DFT results

At the ωB97M-V//ωB97X-D3(BJ) level, the gas-phase dissociation TaF5(PH3)⁺ (in loosely held pieces) → TaF4(PH3) + F⁺ (remark: not checked against measurements) shows a dissociation energy D_0 of 13.73 eV. At the ωB97M-V//ωB97X-D3(BJ) level, the gas-phase dissociation Si(CH2SiMe3)F3⁺ → SiF3 + CH2SiMe3⁺ (rearranged) (remark: not checked against measurements) shows a dissociation energy D_0 of 1.21 eV. At the ωB97M-V//ωB97X-D3(BJ) level, the gas-phase dissociation V(O)Me⁺ → VO⁺ + CH3 (remark: not checked against measurements) shows a dissociation energy D_0 of 1.81 eV. At the ωB97M-V//ωB97X-D3(BJ) level, MgF(NH₂)⁺ → MgF⁺ + NH₂ (gas phase) (remark: not checked against measurements) shows a dissociation energy D_0 of 2.36 eV. At the ωB97M-V//ωB97X-D3(BJ) level, MoOCl(OH)⁺ → Cl⁺ + MoO(OH) in the gas phase (remark: not checked against measurements) shows a dissociation energy D_0 of 8.61 eV. According to ωB97M-V//ωB97X-D3(BJ), the gas-phase dissociation Si(OEt)3⁺ → Si(OEt)2⁺ + OEt (remark: not checked against measurements; a structure keeps a stray imaginary mode) has a dissociation energy D_0 of 5.29 eV. At the ωB97M-V//ωB97X-D3(BJ) level, loss of CO⁺ from gaseous Fe(CO)₃⁺ to leave neutral Fe(CO)₂ (remark: not checked against measurements; unsure, as CCSD(T) disagrees) shows a dissociation energy D_0 of 8.72 eV. According to ωB97M-V//ωB97X-D3(BJ), the gas-phase dissociation AuMe(C2H4)⁻ → Au(C2H4)⁻ (as loosely held pieces) + CH3 (remark: not checked against measurements; unsure, as CCSD(T) disagrees) has a dissociation energy D_0 of 1.77 eV. According to ωB97M-V//ωB97X-D3(BJ), the gas-phase dissociation V(NMe2)⁺ → V + NMe2⁺ (remark: not checked against measurements; a ground state's spin is unsure; the ion is taken intact, though it has a lower isomer) has a dissociation energy D_0 of 5.53 eV. According to ωB97M-V//ωB97X-D3(BJ), SiCl₂(OH)⁺ → SiCl₂⁺ + OH (gas phase) (remark: not checked against measurements) has a dissociation energy D_0 of 5.62 eV. According to ωB97M-V//ωB97X-D3(BJ), the gas-phase dissociation Zr(MeCp)2Me⁻ → Zr(MeCp)Me + MeCp⁻ (remark: not checked against measurements; a ground state's spin is unsure) has a dissociation energy D_0 of 3.35 eV. At the ωB97M-V//ωB97X-D3(BJ) level, the gas-phase dissociation TiF(OH)2⁺ → Ti(OH)2 + F⁺ (remark: not checked against measurements) shows a dissociation energy D_0 of 15.71 eV. According to ωB97M-V//ωB97X-D3(BJ), the gas-phase dissociation BMe(NMe2)2⁺ → BMe(NMe2) + NMe2⁺ (remark: not checked against measurements; a ground state's spin is unsure; the ion is taken intact, though it has a lower isomer) has a dissociation energy D_0 of 6.00 eV. According to ωB97M-V//ωB97X-D3(BJ), the gas-phase dissociation SnF4(CO)⁻ (in loosely held pieces) → SnF3(CO)⁻ (as loosely held pieces) + F (remark: not checked against measurements) has a dissociation energy D_0 of 2.83 eV. According to ωB97M-V//ωB97X-D3(BJ), loss of Cl⁻ from gaseous ZrF₂Cl⁻ to give ZrF₂ (remark: not checked against measurements; a ground state's spin is unsure) has a dissociation energy D_0 of 2.96 eV. According to ωB97M-V//ωB97X-D3(BJ), gas-phase fragmentation of the Ta(OH)₃⁻ anion to Ta(OH)₂⁻ and neutral OH (remark: not checked against measurements; the ion is at best metastable) has a dissociation energy D_0 of 4.75 eV. At the ωB97M-V//ωB97X-D3(BJ) level, the gas-phase dissociation ZnF⁻ → Zn + F⁻ (remark: not checked against measurements) shows a dissociation energy D_0 of 1.52 eV. At the ωB97M-V//ωB97X-D3(BJ) level, WCl₅(AsH₃)⁺ → WCl₄(AsH₃)⁺ + Cl (gas phase) (remark: not checked against measurements; far from the other functionals) shows a dissociation energy D_0 of 2.07 eV. At the ωB97M-V//ωB97X-D3(BJ) level, the gas-phase dissociation CH2SiMe3⁺ (rearranged) → CH3Si(CH2)CH3 + CH3⁺ (parent molecule: trimethylsilylmethyl radical) (remark: not checked against measurements) shows a dissociation energy D_0 of 5.70 eV. At the ωB97M-V//ωB97X-D3(BJ) level, the gas-phase dissociation InH(OEt)⁺ → InH + OEt⁺ (rearranged) (remark: not checked against measurements) shows a dissociation energy D_0 of 1.27 eV. At the ωB97M-V//ωB97X-D3(BJ) level, gas-phase fragmentation of the Cr(CO)₄⁻ anion to Cr(CO)₃⁻ and neutral CO (remark: not checked against measurements; the double hybrid and the other functionals disagree; a ground state's spin is unsure) shows a dissociation energy D_0 of 1.66 eV. According to ωB97M-V//ωB97X-D3(BJ), the gas-phase dissociation InMe(vinyl)⁻ → InMe⁻ + C2H3 (remark: not checked against measurements) has a dissociation energy D_0 of 2.75 eV. At the ωB97M-V//ωB97X-D3(BJ) level, the gas-phase dissociation IrF2Cl⁻ → IrFCl + F⁻ (remark: not checked against measurements; a ground state's spin is unsure) shows a dissociation energy D_0 of 3.12 eV. At the ωB97M-V//ωB97X-D3(BJ) level, loss of H⁻ from gaseous SiHCl₃⁻ to give SiCl₃ (remark: not checked against measurements) shows a dissociation energy D_0 of 3.58 eV. According to ωB97M-V//ωB97X-D3(BJ), InF(OH)⁺ → In(OH)⁺ + F (gas phase) (remark: not checked against measurements) has a dissociation energy D_0 of 3.63 eV. According to ωB97M-V//ωB97X-D3(BJ), the gas-phase dissociation CFI3⁺ (rearranged) → CFI2⁺ + I (remark: not checked against measurements) has a dissociation energy D_0 of 0.22 eV. At the ωB97M-V//ωB97X-D3(BJ) level, the gas-phase dissociation XeF3⁺ → XeF2⁺ + F (remark: not checked against measurements) shows a dissociation energy D_0 of 1.68 eV. At the ωB97M-V//ωB97X-D3(BJ) level, the gas-phase dissociation HCN⁺ → CH⁺ + N (parent molecule: hydrogen cyanide) (remark: not checked against measurements) shows a dissociation energy D_0 of 6.94 eV. At the ωB97M-V//ωB97X-D3(BJ) level, the gas-phase dissociation BMeI⁻ → BI⁻ + CH3 (remark: not checked against measurements) shows a dissociation energy D_0 of 3.54 eV. At the ωB97M-V//ωB97X-D3(BJ) level, the gas-phase dissociation BBr3(NCMe)⁻ → BBr2(NCMe)⁻ + Br (NCMe: acetonitrile) (remark: not checked against measurements) shows a dissociation energy D_0 of 2.62 eV. At the ωB97M-V//ωB97X-D3(BJ) level, the gas-phase dissociation tBuBr⁺ (in loosely held pieces) → tBu⁺ + Br (parent molecule: tert-butyl bromide) (remark: not checked against measurements) shows a dissociation energy D_0 of 0.14 eV. According to ωB97M-V//ωB97X-D3(BJ), the gas-phase dissociation Rh(acac)(C4H6)⁺ → Rh(C4H6)⁺ + acac (acac: acetylacetonato, ligand: butadiene) (remark: not checked against measurements) has a dissociation energy D_0 of 3.28 eV.